[r2SCAN+rVV10] HP-bismuth oxide in P31c, No. 159: crystal density = 9.99 g/cm³, energy relative to competing phases = 27 meV atom⁻¹, cohesive energy (E_coh) = 4.05 eV atom⁻¹; vs lab value: Bi2O3 (P21/c): cohesive energy 1735.6 kJ/mol (298 K, standard enthalpy of atomisation); Bi2O3 (α, P21/c): density 9.39 g/cm³
[optB86b-vdW] Sc2Te3 in C2/m: crystal density = 5.36 g/cm³, energy relative to competing phases = 14 meV atom⁻¹, density of states at the Fermi level = 0.05 per eV per atom; vs lab value: Sc2Te3 (Sc2Te3 type, rhombohedral, R-3m): density 5.26 g/cm³ (298 K)
[Ziman's formula (on r2SCAN's electron-phonon coupling, with PBEsol's spin-orbit correction)] TaNbZn4Ga2 in P4/mmm, spin-orbit: if heavy: phonon-limited TCR at 300 K (r2SCAN, including any SOC correction) = 0.368 % per K
[r2SCAN meta-GGA] Ba₇Bi₈O₂₄ in P-4m2, No. 115: polarization contrast in reflectance at 633 nm = 1 points, mean imaginary relative permittivity ε″ due to interband transitions in the 800–2500 nm range = 1.0, mean absorption cross section per unit volume of a small sphere in water at wavelengths from 700 to 1350 nm = 35.5 μm² per μm³, mean absorption cross section per unit volume of a small sphere in water at wavelengths from 400 to 700 nm = 8.6 μm² per μm³
[r2SCAN meta-GGA] Na₆LiSc₁₄As₇S₁₄ in R-3, No. 148, (12-32) surface plane: surface energy γ = 0.7 J/m^2
[r2SCAN meta-GGA] ZnGaGeN₃ in P2₁, No. 4, temperature: 300: max. principal κL (300 K, BTE, r2SCAN) = 85.45 W m⁻¹ K⁻¹, average lattice thermal conductivity κL at 300 K without isotope scattering (Boltzmann transport equation, r2SCAN) = 86.35 W m⁻¹ K⁻¹, r2SCAN BTE 4ph share of heat-carrying phonon scattering at T = 300 K = 3.4 %, phonon mean free path at 50% cumulative lattice thermal conductivity at 300 K (BTE, r2SCAN) = 550.0 nm, phononic thermal conductivity κph parallel to the crystallographic a axis at 300 K from the BTE at the r2SCAN level = 75.63 W m⁻¹ K⁻¹, r2SCAN lattice thermal conductivity κL in the b direction at 300 K from the phonon Boltzmann equation = 85.45 W m⁻¹ K⁻¹
[DFT (PBEsol)] Tb₂Al in P6₃/mmc, No. 194: shear elastic modulus = 25 GPa, E-modulus = 65 GPa
[r2SCAN+U+rVV10] Cu₂SiC₂O₂F₆ in P-3, No. 147: shear elastic modulus = 3 GPa, E-modulus = 9 GPa
[HSE06+D3] 1T-vanadium(II) chloride: largest site-resolved magnetic moment = 2.46 μ_B, volume magnetization μ0M = 0.00 T, E(lowest non-FM order) − E(FM) = -45 meV per magnetic atom
[r2SCAN meta-GGA] CaWN₂ in P6₃/mmc, No. 194: shear elastic modulus = 175 GPa, E-modulus = 425 GPa
[optB86b-vdW] HfGeSi in Cmcm, No. 63: cell volume per atom = 17 Å³/atom
[HSE06 hybrid DFT] HfNb₄O₈ in Cmce, No. 64: computed electronic band gap = 1.5 eV